compound; space group; system; functional; ΔE vs. the undeformed cell [meV per atom]; average in-plane stress (σ_xx + σ_yy)/2 (tensile > 0) [GPa]
C7HfTa4W2; R3m, No. 160; +1.5% equibiaxial strain in (0001); PET-OMat-S (machine-learned potential); 8.379; 7.906